Relaxed structures from a DFT study of Sb on B's site beside an adatom of H in free-standing monolayer h-BN

They can include metastable forms and reference structures, such as a clean host or a free molecule. Learned potentials proposed many of the starting structures, and made any amorphous part.

A slab (B80HN81Sb, charge +1), relaxed in HSE06:
163
Lattice="22.4557 0 0 -11.2278 19.4472 0 0 0 16" pbc="T T F"
H -10.611 19.09 6.818
B 3.746 6.491 7.239
B 6.241 6.487 7.242
N 1.244 7.925 7.222
N 3.742 7.926 7.192
N 6.237 7.924 7.207
B -0.004 8.647 7.234
B 2.493 8.647 7.187
B 4.991 8.646 7.183
B 7.486 8.643 7.218
N -0.004 10.085 7.208
N 2.492 10.085 7.164
N 4.988 10.085 7.163
N 7.484 10.083 7.207
B -1.251 10.806 7.235
B 1.244 10.806 7.179
B 3.74 10.805 7.156
B 6.236 10.802 7.18
B 8.731 10.799 7.244
N -1.251 12.246 7.233
N 1.244 12.246 7.177
N 3.74 12.246 7.155
N 6.235 12.243 7.183
B -0.003 12.967 7.208
B 2.492 12.967 7.169
B 4.986 12.965 7.174
B 7.48 12.957 7.23
N -0.003 14.408 7.221
N 2.492 14.408 7.188
N 4.987 14.407 7.2
B 1.245 15.128 7.214
B 3.738 15.128 7.209
N 1.245 16.569 7.241
B 9.985 0.004 7.309
B 12.475 0.004 7.305
N 7.488 1.445 7.346
N 9.982 1.443 7.317
N 12.477 1.443 7.328
B 8.739 2.166 7.323
B 11.23 2.164 7.322
N 6.24 3.606 7.332
N 8.735 3.604 7.31
N 11.229 3.603 7.325
B 4.998 4.332 7.328
B 7.491 4.327 7.301
B 9.984 4.325 7.309
B 12.476 4.323 7.344
N 2.496 5.771 7.28
N 4.991 5.766 7.261
N 7.486 5.764 7.268
N 9.981 5.763 7.296
N 12.475 5.762 7.339
B -1.255 6.49 7.347
B 1.245 6.491 7.282
B 8.735 6.484 7.27
B 11.228 6.482 7.312
N -3.746 7.923 7.335
N -1.252 7.925 7.283
N 8.732 7.923 7.251
N 11.227 7.922 7.305
N 13.722 7.921 7.345
B -2.5 8.646 7.294
B 9.98 8.64 7.275
B 12.474 8.639 7.326
B 14.969 8.639 7.349
B 17.462 8.642 7.338
N -4.992 10.082 7.324
N -2.498 10.085 7.271
N 9.979 10.081 7.276
N 12.474 10.08 7.331
N 14.969 10.081 7.347
B -3.745 10.803 7.296
B 11.226 10.795 7.315
B 13.721 10.796 7.348
B 16.217 10.798 7.339
N -6.239 12.241 7.347
N -3.745 12.245 7.296
N 8.73 12.242 7.26
N 11.225 12.239 7.344
B -4.991 12.961 7.328
B -2.497 12.965 7.268
B 9.975 12.952 7.33
N -4.993 14.406 7.338
N -2.498 14.407 7.278
N 7.479 14.4 7.265
B -3.742 15.125 7.314
B -1.249 15.127 7.257
B 6.23 15.124 7.26
N -3.744 16.568 7.329
N -1.249 16.569 7.276
N 3.739 16.569 7.251
N 6.23 16.566 7.335
B -2.492 17.289 7.309
B 0 17.289 7.268
B 2.491 17.29 7.261
B 4.981 17.289 7.318
N -2.492 18.73 7.322
N 0 18.73 7.291
N 2.494 18.73 7.301
B 5.02 0.012 7.426
B 7.498 0.006 7.351
B 14.965 0.004 7.356
N 4.993 1.448 7.426
N 14.972 1.443 7.395
B 6.249 2.171 7.366
B 13.723 2.164 7.363
N 3.746 3.61 7.402
N 13.723 3.602 7.373
B 2.504 4.344 7.378
B 14.968 4.323 7.405
N -2.5 5.766 7.407
N -0.004 5.769 7.36
N 14.969 5.762 7.385
N 17.464 5.76 7.417
B 13.722 6.481 7.355
B 16.215 6.481 7.385
B 18.706 6.486 7.385
N 16.216 7.921 7.358
N 13.72 12.24 7.368
B 12.472 12.95 7.38
B 14.972 12.951 7.372
N -7.484 14.396 7.396
N 9.974 14.398 7.399
N 12.471 14.398 7.434
B -6.235 15.118 7.372
B 8.718 15.107 7.366
B 13.728 15.094 7.434
N -6.24 16.567 7.382
B -7.473 17.279 7.418
B -4.982 17.288 7.364
N -7.467 18.732 7.449
N -4.982 18.73 7.383
N 4.985 18.73 7.379
B 2.567 0.033 7.496
B 17.448 0.004 7.504
B 3.759 2.182 7.483
B 16.215 2.164 7.472
N 1.254 3.631 7.499
N 16.217 3.602 7.463
B -0.007 4.344 7.493
B 17.461 4.323 7.483
B 19.948 4.335 7.524
B 11.217 15.101 7.483
N -8.728 16.547 7.452
N 8.71 16.545 7.483
B 12.482 17.206 7.496
B 7.462 17.281 7.473
N -9.937 18.702 7.475
N 17.465 1.442 7.566
N 2.496 1.454 7.624
N -1.256 3.62 7.604
N 18.711 3.6 7.577
N 11.216 16.558 7.62
N 7.465 18.725 7.588
B 18.706 2.164 7.686
B 1.26 2.235 7.759
B 9.922 17.238 7.75
N 19.957 1.442 7.913
B -1.265 2.217 7.898
B 8.675 19.432 7.891
N 0.025 1.613 8.158
N 9.841 18.617 8.153
Sb -11.09 19.364 9.182

A slab (B80HN81Sb, net moment 1 μB), relaxed in HSE06:
163
Lattice="22.4557 0 0 -11.2278 19.4472 0 0 0 16" pbc="T T F"
H -10.768 19.185 6.715
N -9.906 18.686 6.86
N -0.001 10.084 7.028
N 2.494 10.084 7.022
N 4.989 10.084 7.044
B -1.249 10.804 7.032
B 1.246 10.804 7.015
B 3.742 10.804 7.023
N -1.248 12.244 7.023
N 1.247 12.245 7.003
N 3.742 12.245 7.012
N 6.236 12.244 7.046
B -2.496 12.965 7.043
B -0.001 12.965 7.013
B 2.494 12.966 7.008
B 4.989 12.965 7.03
N -0.001 14.406 7.023
N 2.494 14.407 7.018
N 4.988 14.406 7.045
B -1.248 15.126 7.047
B 1.247 15.127 7.029
B 3.741 15.127 7.044
B 2.507 0.005 7.102
B 9.981 0.001 7.121
B 12.476 0.001 7.119
N 9.981 1.441 7.14
N 12.477 1.441 7.143
B 11.229 2.161 7.145
N 2.495 5.767 7.137
N 4.989 5.763 7.139
N 7.485 5.763 7.143
N 9.98 5.762 7.145
B 1.246 6.485 7.13
B 3.743 6.485 7.114
B 6.237 6.483 7.126
B 8.733 6.483 7.136
B 11.228 6.482 7.141
N -3.743 7.921 7.116
N -1.249 7.923 7.094
N 1.246 7.924 7.072
N 3.742 7.925 7.073
N 6.237 7.923 7.097
N 8.732 7.923 7.119
N 11.228 7.923 7.13
N 13.723 7.922 7.132
N 16.218 7.92 7.128
B -4.991 8.641 7.108
B -2.497 8.642 7.085
B -0.002 8.643 7.062
B 2.494 8.644 7.053
B 4.99 8.644 7.07
B 7.485 8.643 7.098
B 9.98 8.643 7.12
B 12.476 8.643 7.126
B 14.971 8.642 7.121
N -4.991 10.082 7.084
N -2.496 10.083 7.053
N 7.485 10.084 7.08
N 9.98 10.084 7.112
N 12.475 10.084 7.119
N 14.97 10.083 7.109
B -6.238 10.802 7.095
B -3.744 10.803 7.063
B 6.237 10.804 7.055
B 8.732 10.805 7.095
B 11.227 10.805 7.119
B 13.722 10.804 7.116
N -6.238 12.243 7.097
N -3.743 12.244 7.059
N 8.732 12.245 7.097
N 11.227 12.245 7.13
N 13.721 12.245 7.121
B -7.485 12.963 7.118
B -4.99 12.964 7.083
B 7.483 12.964 7.076
B 9.98 12.967 7.134
B 12.473 12.968 7.134
N -7.484 14.402 7.133
N -4.99 14.404 7.093
N -2.495 14.405 7.053
N 7.481 14.403 7.095
B -8.731 15.121 7.149
B -6.237 15.124 7.115
B -3.742 15.125 7.082
B 6.235 15.126 7.096
N -8.729 16.558 7.132
N -6.236 16.565 7.12
N -3.741 16.566 7.103
N -1.247 16.567 7.069
N 1.247 16.568 7.053
N 3.742 16.568 7.078
B -7.483 17.285 7.12
B -4.988 17.286 7.128
B -2.494 17.287 7.099
B 0 17.288 7.073
B 2.495 17.288 7.08
B 4.988 17.288 7.142
B 12.478 17.275 7.088
N -7.476 18.728 7.146
N -2.494 18.728 7.124
N 0.001 18.728 7.101
N 2.496 18.729 7.116
B 4.995 0.001 7.176
B 7.487 0.001 7.15
B 14.971 0.001 7.171
N 4.985 1.442 7.192
N 7.484 1.442 7.162
N 14.975 1.441 7.205
B 3.733 2.16 7.245
B 6.234 2.162 7.177
B 8.732 2.161 7.153
B 13.726 2.161 7.175
N 3.741 3.602 7.226
N 6.237 3.602 7.177
N 8.732 3.602 7.156
N 11.229 3.602 7.152
N 13.725 3.601 7.181
B 2.496 4.33 7.212
B 4.988 4.322 7.18
B 7.485 4.322 7.159
B 9.981 4.322 7.151
B 12.477 4.321 7.16
B 14.973 4.32 7.204
N -2.497 5.762 7.21
N -0.002 5.766 7.191
N 12.476 5.762 7.152
N 14.972 5.76 7.175
N 17.467 5.758 7.205
B -3.743 6.481 7.175
B -1.25 6.483 7.163
B 13.724 6.481 7.151
B 16.22 6.479 7.167
N 9.979 14.407 7.18
N 12.472 14.409 7.154
B 8.726 15.121 7.169
B 11.224 15.134 7.207
N 6.233 16.566 7.16
N -4.987 18.727 7.159
N 4.989 18.729 7.196
B 17.461 0 7.315
N 2.479 1.44 7.319
B 16.224 2.16 7.279
N 1.252 3.621 7.317
N 16.22 3.6 7.262
B -2.498 4.325 7.329
B -0.002 4.331 7.315
B 17.469 4.317 7.28
N 8.718 16.553 7.28
N 11.221 16.58 7.29
B 7.476 17.283 7.284
N 17.471 1.44 7.374
N -1.252 3.612 7.411
N 18.716 3.596 7.38
N 7.474 18.725 7.39
B 1.255 2.197 7.544
B 18.722 2.155 7.493
B 9.952 17.26 7.516
N 19.964 1.437 7.718
B -1.242 2.2 7.717
B 8.701 19.42 7.704
N 0.034 1.591 7.991
N 9.865 18.618 7.974
Sb 22.401 0.02 9.285

A slab (B80HN81Sb, net moment 1 μB), relaxed in HSE06:
163
Lattice="22.4557 0 0 -11.2278 19.4472 0 0 0 16" pbc="T T F"
H -10.77 19.183 6.711
N -9.906 18.685 6.848
B 2.508 0.003 7.08
B 4.996 0 7.14
B 7.489 0 7.124
B 9.983 0 7.131
N 7.485 1.441 7.126
N 9.983 1.44 7.138
B 6.236 2.16 7.135
B 8.734 2.16 7.129
N 6.238 3.601 7.133
N 8.734 3.601 7.125
B 4.99 4.32 7.146
B 7.486 4.321 7.12
B 9.983 4.32 7.135
N 2.497 5.767 7.143
N 4.991 5.761 7.116
N 7.487 5.761 7.107
N 9.982 5.761 7.125
B 3.744 6.484 7.114
B 6.239 6.481 7.101
B 8.734 6.481 7.108
B 11.23 6.481 7.136
N 1.248 7.924 7.124
N 3.744 7.924 7.095
N 6.239 7.922 7.087
N 8.734 7.922 7.097
N 11.23 7.921 7.121
B 0 8.643 7.13
B 2.496 8.643 7.1
B 4.991 8.643 7.086
B 7.487 8.642 7.087
B 9.982 8.642 7.105
B 12.477 8.642 7.129
N -4.989 10.081 7.131
N -2.495 10.082 7.124
N 0 10.083 7.109
N 2.496 10.084 7.091
N 4.991 10.083 7.081
N 7.486 10.083 7.084
N 9.982 10.083 7.101
N 12.477 10.082 7.117
N 14.972 10.082 7.129
B -6.236 10.801 7.123
B -3.742 10.802 7.118
B -1.247 10.803 7.109
B 1.248 10.804 7.096
B 3.743 10.804 7.085
B 6.238 10.803 7.083
B 8.734 10.804 7.096
B 11.229 10.803 7.112
B 13.724 10.803 7.12
N -6.236 12.242 7.11
N -3.741 12.243 7.102
N -1.247 12.244 7.096
N 1.248 12.244 7.093
N 3.743 12.244 7.089
N 6.237 12.243 7.09
N 8.734 12.244 7.108
N 11.228 12.244 7.124
N 13.723 12.244 7.117
B -7.484 12.962 7.116
B -4.989 12.963 7.103
B -2.494 12.964 7.096
B 0.001 12.964 7.095
B 2.496 12.965 7.095
B 4.99 12.964 7.097
B 7.485 12.962 7.108
B 9.981 12.966 7.138
B 12.475 12.966 7.127
N -7.482 14.401 7.12
N -4.988 14.403 7.097
N -2.493 14.404 7.091
N 0.001 14.405 7.098
N 2.496 14.405 7.108
N 4.989 14.405 7.12
N 7.482 14.402 7.136
N 12.473 14.408 7.144
B -8.729 15.12 7.135
B -6.235 15.123 7.103
B -3.741 15.124 7.094
B -1.246 15.125 7.098
B 1.248 15.126 7.11
B 3.743 15.126 7.128
N -8.727 16.557 7.113
N -6.234 16.564 7.096
N -3.74 16.565 7.099
N -1.246 16.566 7.106
N 1.249 16.566 7.127
B -7.482 17.284 7.095
B -4.987 17.285 7.106
B -2.493 17.286 7.108
B 0.002 17.286 7.123
B 12.479 17.274 7.077
N -7.475 18.727 7.116
N -4.985 18.726 7.126
N -2.492 18.727 7.118
N 0.003 18.727 7.138
B 12.478 0 7.169
B 14.972 0 7.239
N 4.987 1.441 7.151
N 12.479 1.44 7.183
B 3.735 2.158 7.212
B 11.231 2.16 7.159
B 13.728 2.16 7.224
N 3.742 3.601 7.196
N 11.231 3.6 7.158
N 13.727 3.6 7.223
B 2.498 4.329 7.202
B 12.479 4.32 7.182
N 0 5.766 7.226
N 12.478 5.76 7.166
N 14.973 5.759 7.22
B -3.742 6.481 7.237
B -1.248 6.483 7.217
B 1.248 6.484 7.16
B 13.726 6.48 7.179
B 16.221 6.478 7.22
N -3.742 7.921 7.181
N -1.248 7.923 7.161
N 13.725 7.921 7.152
N 16.22 7.919 7.177
B -4.989 8.641 7.163
B -2.495 8.642 7.154
B 14.973 8.641 7.152
N 9.981 14.406 7.189
B 6.236 15.125 7.155
B 8.728 15.119 7.195
B 11.226 15.133 7.206
N 3.743 16.566 7.16
N 6.234 16.564 7.222
B 2.496 17.287 7.157
B 4.989 17.287 7.214
N 2.497 18.727 7.185
N 2.482 1.438 7.295
N 14.976 1.44 7.267
B 16.226 2.159 7.338
N 1.254 3.619 7.314
N 16.222 3.599 7.321
B 0.001 4.33 7.334
B 14.975 4.319 7.254
B 17.471 4.316 7.338
N -2.495 5.761 7.265
N 17.469 5.757 7.265
N 8.721 16.552 7.309
N 11.223 16.579 7.291
B 7.479 17.282 7.329
N 4.991 18.727 7.265
B 17.463 -0.001 7.372
N 17.473 1.439 7.43
N -1.249 3.611 7.438
N 18.718 3.595 7.43
B -2.495 4.324 7.373
N 7.477 18.723 7.435
B 1.26 2.194 7.534
B 18.726 2.153 7.538
B 9.957 17.258 7.53
N 19.971 1.434 7.749
B -1.235 2.197 7.735
B 8.707 19.418 7.733
N 0.043 1.587 7.993
N 9.875 18.616 7.99
Sb 22.423 0.017 9.289

A slab (B80HN81Sb, charge -1), relaxed in HSE06:
163
Lattice="22.4557 0 0 -11.2278 19.4472 0 0 0 16" pbc="T T F"
N -9.911 18.686 6.638
H -10.785 19.191 6.691
N 6.237 7.922 6.948
B 4.989 8.642 6.948
N 4.99 10.084 6.946
N -8.728 16.56 6.947
B -9.981 17.295 6.923
B -7.488 17.288 6.94
N -7.477 18.725 6.945
B -8.741 19.443 6.92
B 7.483 -0.002 6.989
B 9.981 -0.001 7.013
N 4.984 1.439 6.991
N 7.483 1.439 6.985
N 9.981 1.44 7.012
B 6.227 2.156 6.987
B 8.729 2.158 6.995
B 11.23 2.159 7.035
N 6.235 3.6 6.987
N 8.732 3.6 6.989
N 11.23 3.6 7.03
B 4.981 4.314 7.004
B 7.481 4.318 6.981
B 9.98 4.319 7.004
N 2.494 5.765 7.009
N 4.988 5.76 6.974
N 7.484 5.761 6.97
N 9.981 5.761 6.995
N 12.477 5.761 7.039
B 1.245 6.48 7.033
B 3.739 6.48 6.977
B 6.234 6.479 6.962
B 8.732 6.481 6.975
B 11.229 6.481 7.009
N -1.248 7.924 7.045
N 1.247 7.924 6.995
N 3.742 7.924 6.957
N 8.733 7.923 6.965
N 11.229 7.923 6.996
N 13.725 7.922 7.03
B -2.494 8.641 7.045
B -0.001 8.642 7.011
B 2.493 8.642 6.969
B 7.484 8.644 6.953
B 9.981 8.645 6.977
B 12.477 8.644 7.005
B 14.973 8.642 7.034
N -4.989 10.082 7.025
N -2.495 10.084 7.019
N 0 10.084 6.993
N 2.495 10.084 6.962
N 7.485 10.084 6.951
N 9.981 10.085 6.974
N 12.476 10.084 6.992
N 14.971 10.083 7.012
B -6.237 10.804 7.012
B -3.742 10.803 7.016
B -1.247 10.803 7.003
B 1.247 10.803 6.977
B 3.742 10.804 6.956
B 6.238 10.806 6.951
B 8.734 10.809 6.967
B 11.228 10.81 6.985
B 13.723 10.808 6.997
N -6.236 12.243 6.998
N -3.741 12.243 7.003
N -1.247 12.244 6.996
N 1.247 12.244 6.98
N 3.742 12.245 6.965
N 6.237 12.245 6.963
N 8.733 12.247 6.982
N 11.228 12.247 6.993
N 13.723 12.247 6.988
B -7.485 12.967 6.991
B -4.99 12.965 6.996
B -2.495 12.964 6.999
B 0 12.964 6.991
B 2.495 12.965 6.98
B 4.99 12.967 6.975
B 7.485 12.969 6.985
B 9.982 12.976 7.012
B 12.474 12.976 6.992
N -7.482 14.403 6.984
N -4.987 14.403 6.985
N -2.493 14.404 6.995
N 0.001 14.405 6.998
N 2.494 14.405 6.998
N 4.988 14.405 7.004
N 7.482 14.404 7.019
N 12.473 14.411 6.997
B -8.732 15.131 6.985
B -6.238 15.127 6.975
B -3.742 15.125 6.988
B -1.247 15.125 7
B 1.248 15.126 7.007
B 3.744 15.127 7.018
B 6.239 15.129 7.042
N -6.234 16.564 6.956
N -3.74 16.564 6.985
N -1.246 16.565 7.005
N 1.248 16.566 7.024
B -4.992 17.286 6.975
B -2.495 17.286 6.997
B 0.001 17.286 7.02
N -4.987 18.725 6.982
N -2.493 18.726 6.998
N 0.002 18.726 7.028
B -6.243 19.444 6.982
B 12.478 -0.001 7.057
B 14.976 -0.002 7.128
N 2.478 1.433 7.141
N 12.478 1.44 7.064
B 3.72 2.148 7.062
B 13.73 2.158 7.105
N 3.739 3.598 7.056
N 13.726 3.6 7.098
B 2.488 4.319 7.07
B 12.479 4.319 7.055
B 14.978 4.317 7.131
N -2.494 5.763 7.149
N -0.001 5.766 7.102
N 14.973 5.76 7.097
N 17.469 5.758 7.146
B -3.739 6.478 7.122
B -1.247 6.48 7.099
B 13.727 6.48 7.055
B 16.224 6.477 7.102
N -3.742 7.922 7.07
N 16.22 7.92 7.061
B -4.988 8.641 7.052
N 9.981 14.41 7.064
B 8.732 15.133 7.08
B 11.228 15.152 7.069
N 3.741 16.566 7.053
N 6.234 16.564 7.112
N 11.226 16.584 7.147
B 2.497 17.286 7.051
B 4.993 17.287 7.108
N 2.496 18.726 7.076
N 14.976 1.439 7.15
B 16.233 2.155 7.218
N 1.251 3.613 7.183
N 16.223 3.599 7.197
B 0 4.32 7.212
B 17.478 4.312 7.216
N 8.724 16.557 7.192
B 7.486 17.287 7.221
N 4.989 18.726 7.156
N 17.473 1.438 7.304
N -1.248 3.611 7.322
N 18.719 3.596 7.301
B -2.489 4.318 7.256
N 7.476 18.722 7.328
B 6.244 19.444 7.262
B 18.74 2.145 7.403
B 1.242 2.17 7.413
B 9.97 17.286 7.419
N 19.972 1.434 7.596
B -1.22 2.183 7.627
B 8.728 19.413 7.63
N 0.043 1.573 7.875
N 9.888 18.624 7.878
Sb 22.338 0.071 9.362

A slab (B80HN81Sb, charge +1), relaxed in rev-vdW-DF2:
163
Lattice="22.5838 0 0 -11.2919 19.5581 0 0 0 16" pbc="T T F"
H -10.696 19.211 6.799
N 5.021 5.798 7.235
N 7.53 5.797 7.219
N 10.039 5.795 7.237
B 3.768 6.528 7.225
B 6.278 6.523 7.205
B 8.786 6.52 7.214
N 1.252 7.97 7.22
N 3.764 7.971 7.181
N 6.274 7.969 7.174
N 8.784 7.967 7.197
N 11.293 7.966 7.24
B -0.003 8.695 7.226
B 2.508 8.696 7.181
B 5.02 8.695 7.164
B 7.53 8.691 7.179
B 10.038 8.689 7.217
N -2.512 10.141 7.233
N -0.003 10.142 7.191
N 2.507 10.142 7.156
N 5.018 10.142 7.151
N 7.528 10.14 7.177
N 10.037 10.138 7.226
B -3.766 10.864 7.243
B -1.258 10.866 7.204
B 1.252 10.867 7.166
B 3.762 10.867 7.15
B 6.272 10.863 7.166
B 8.782 10.86 7.211
N -3.767 12.314 7.235
N -1.258 12.315 7.194
N 1.252 12.316 7.164
N 3.762 12.316 7.158
N 6.271 12.313 7.184
N 8.781 12.311 7.243
B -2.511 13.038 7.217
B -0.002 13.04 7.183
B 2.507 13.04 7.169
B 5.015 13.038 7.184
B 7.523 13.031 7.232
N -2.512 14.489 7.227
N -0.003 14.489 7.199
N 2.507 14.489 7.196
N 5.016 14.488 7.226
B -1.255 15.213 7.221
B 1.252 15.214 7.21
B 3.76 15.213 7.233
N -1.256 16.663 7.244
N 1.253 16.663 7.243
B 7.541 0.006 7.306
B 10.043 0.003 7.278
B 12.547 0.003 7.303
N 7.532 1.453 7.3
N 10.04 1.451 7.28
N 12.549 1.45 7.316
B 6.286 2.183 7.324
B 8.79 2.178 7.278
B 11.296 2.176 7.291
N 6.277 3.626 7.292
N 8.786 3.624 7.259
N 11.295 3.623 7.281
B 10.042 4.348 7.256
B 12.549 4.347 7.305
B 5.028 4.356 7.299
B 7.535 4.351 7.253
N 2.511 5.803 7.275
N 12.548 5.794 7.286
B 1.253 6.527 7.283
B 11.294 6.518 7.251
B 13.802 6.517 7.306
N -3.766 7.967 7.311
N -1.258 7.969 7.276
N 13.802 7.965 7.284
N 16.31 7.965 7.312
B -2.513 8.694 7.272
B 12.547 8.687 7.26
B 15.056 8.687 7.29
B 17.563 8.69 7.295
N -5.02 10.139 7.266
N 12.546 10.137 7.265
N 15.055 10.137 7.278
B 11.291 10.856 7.261
B 13.801 10.856 7.28
B 16.31 10.859 7.272
N -6.274 12.31 7.276
N 11.29 12.308 7.301
N 13.799 12.309 7.304
B -5.019 13.034 7.261
B 10.033 13.025 7.309
B 12.544 13.023 7.331
B 15.057 13.024 7.305
N -7.527 14.478 7.335
N -5.022 14.488 7.272
N 7.522 14.481 7.285
B -6.271 15.204 7.31
B -3.763 15.211 7.256
B 6.265 15.209 7.292
N -6.276 16.662 7.324
N -3.766 16.663 7.276
N 3.761 16.663 7.285
B -5.011 17.387 7.31
B -2.506 17.387 7.267
B 0 17.387 7.253
B 2.506 17.387 7.281
N -5.01 18.837 7.334
N -2.506 18.836 7.282
N 0.001 18.836 7.275
N 2.509 18.836 7.32
B 5.048 0.012 7.381
B 15.051 0.003 7.386
N 5.023 1.456 7.387
N 15.058 1.45 7.415
B 13.803 2.175 7.36
N 3.769 3.63 7.382
N 13.803 3.622 7.354
B 15.055 4.346 7.392
B 2.519 4.368 7.368
N -2.513 5.797 7.416
N -0.003 5.802 7.37
N 15.056 5.793 7.354
N 17.565 5.792 7.41
B -1.261 6.526 7.353
B 16.309 6.517 7.357
B 18.815 6.522 7.379
N 10.032 14.478 7.394
N 12.542 14.479 7.396
B 8.768 15.192 7.381
B 13.806 15.18 7.386
N -8.779 16.642 7.406
N 6.266 16.659 7.382
B -7.516 17.378 7.366
B 5.009 17.387 7.363
N -9.994 18.808 7.436
N -7.51 18.84 7.402
N 5.014 18.835 7.426
B 2.58 0.034 7.458
B 3.782 2.194 7.456
B 16.309 2.176 7.497
N 16.31 3.622 7.472
N 1.263 3.652 7.498
B 17.562 4.346 7.494
B -0.006 4.368 7.504
B 20.063 4.359 7.544
B 11.283 15.186 7.468
N 8.761 16.638 7.513
B 12.552 17.306 7.464
B 7.506 17.379 7.517
B 17.548 0.003 7.552
N 2.513 1.461 7.6
N 17.566 1.45 7.607
N -1.261 3.639 7.626
N 18.819 3.621 7.603
N 11.282 16.651 7.611
N 7.509 18.83 7.637
B 18.814 2.176 7.723
B 1.272 2.246 7.754
B 9.983 17.334 7.767
B -1.269 2.227 7.925
B 8.729 19.543 7.932
N 20.073 1.45 7.952
N 0.033 1.622 8.166
N 9.904 18.719 8.176
Sb -11.122 19.464 9.201

A slab (B80HN81Sb, net moment 1 μB), relaxed in rev-vdW-DF2:
163
Lattice="22.5838 0 0 -11.2919 19.5581 0 0 0 16" pbc="T T F"
H -10.838 19.296 6.695
N -9.965 18.792 6.838
B 2.52 0.005 7.075
N 5.018 5.795 7.145
B 3.764 6.522 7.135
B 6.273 6.519 7.143
N 1.253 7.97 7.142
N 3.764 7.97 7.117
N 6.273 7.968 7.128
B 2.508 8.693 7.12
B 5.019 8.693 7.116
B 7.528 8.692 7.137
N -0.001 10.142 7.137
N 2.508 10.142 7.111
N 5.018 10.142 7.109
N 7.528 10.141 7.128
B -1.256 10.866 7.147
B 1.253 10.866 7.12
B 3.763 10.866 7.108
B 6.273 10.865 7.116
B 8.783 10.866 7.142
N -1.255 12.314 7.138
N 1.254 12.315 7.121
N 3.763 12.315 7.111
N 6.272 12.314 7.117
N 8.782 12.315 7.144
B -2.51 13.039 7.144
B -0.001 13.039 7.131
B 2.508 13.04 7.121
B 5.017 13.039 7.12
B 7.526 13.037 7.134
N -5.018 14.487 7.146
N -2.509 14.487 7.142
N 0 14.488 7.139
N 2.508 14.488 7.138
N 5.017 14.488 7.143
B -6.273 15.211 7.142
B -3.764 15.212 7.143
B -1.255 15.212 7.145
B 1.254 15.213 7.148
N -8.779 16.653 7.122
N -6.272 16.66 7.126
N -3.763 16.661 7.146
B -7.526 17.384 7.109
B -5.017 17.385 7.143
B 12.548 17.373 7.075
N -7.52 18.835 7.123
B 5.023 0.001 7.159
B 7.53 0.001 7.167
B 10.039 0.001 7.187
B 12.548 0.001 7.225
N 7.527 1.45 7.171
N 10.038 1.45 7.199
N 12.549 1.449 7.246
N 5.015 1.45 7.169
B 3.756 2.172 7.221
B 6.271 2.174 7.168
B 8.783 2.174 7.185
B 11.294 2.173 7.225
N 3.762 3.622 7.21
N 6.273 3.622 7.169
N 8.783 3.622 7.186
N 11.293 3.622 7.23
B 5.017 4.346 7.172
B 7.528 4.346 7.171
B 10.038 4.346 7.204
B 2.511 4.354 7.211
N -0.002 5.799 7.247
N 2.51 5.8 7.156
N 7.528 5.795 7.162
N 10.038 5.795 7.197
N 12.548 5.794 7.244
B -1.257 6.52 7.247
B 1.253 6.522 7.177
B 8.783 6.519 7.172
B 11.293 6.519 7.213
N -3.764 7.967 7.233
N -1.256 7.968 7.193
N 8.783 7.968 7.16
N 11.292 7.968 7.197
N 13.802 7.967 7.228
N 16.311 7.966 7.244
B -5.019 8.691 7.223
B -2.511 8.692 7.197
B -0.002 8.693 7.155
B 10.038 8.692 7.172
B 12.547 8.692 7.202
B 15.057 8.691 7.222
N -5.019 10.14 7.191
N -2.51 10.141 7.168
N 10.037 10.141 7.16
N 12.546 10.141 7.183
N 15.056 10.14 7.196
B -6.273 10.864 7.184
B -3.765 10.865 7.171
B 11.292 10.866 7.169
B 13.801 10.865 7.182
N -6.273 12.313 7.167
N -3.764 12.314 7.155
N 11.291 12.315 7.167
N 13.8 12.315 7.168
B -7.528 13.037 7.165
B -5.019 13.038 7.156
B 10.037 13.04 7.171
B 12.545 13.041 7.166
N -7.527 14.485 7.158
N 7.523 14.485 7.156
N 10.036 14.489 7.209
N 12.543 14.49 7.167
B -8.781 15.208 7.158
B 3.763 15.213 7.157
B 6.271 15.212 7.177
B 8.777 15.207 7.211
B 11.289 15.22 7.22
N -1.254 16.661 7.157
N 1.255 16.662 7.17
N 3.763 16.662 7.195
N 6.269 16.66 7.248
B -2.509 17.386 7.158
B 0 17.386 7.173
B 2.509 17.386 7.199
B 5.017 17.386 7.248
N -5.016 18.834 7.159
N -2.508 18.835 7.169
N 0.001 18.835 7.194
N 2.51 18.835 7.235
B 15.057 0.001 7.289
N 2.495 1.447 7.294
N 15.061 1.449 7.325
B 13.805 2.173 7.289
N 1.26 3.64 7.321
N 13.804 3.621 7.294
B 12.548 4.346 7.256
B 15.059 4.345 7.324
N -2.51 5.795 7.305
N 15.057 5.793 7.293
N 17.567 5.791 7.324
B -3.764 6.518 7.287
B 13.803 6.518 7.255
B 16.313 6.516 7.287
N 8.77 16.647 7.321
N 11.286 16.674 7.293
N 5.019 18.835 7.307
B 17.563 0 7.413
B 16.317 2.172 7.396
N 16.313 3.62 7.384
B -2.51 4.348 7.412
B 17.57 4.341 7.396
B -0.001 4.354 7.351
B 7.521 17.382 7.352
N 17.572 1.447 7.48
B 1.267 2.207 7.539
N -1.256 3.63 7.465
N 18.824 3.617 7.479
B 10.015 17.357 7.539
N 7.52 18.831 7.466
B 18.832 2.166 7.585
N 20.085 1.443 7.787
B -1.242 2.208 7.763
B 8.759 19.53 7.763
N 0.047 1.595 8.002
N 9.934 18.72 8.002
Sb 0.001 -0.001 9.305
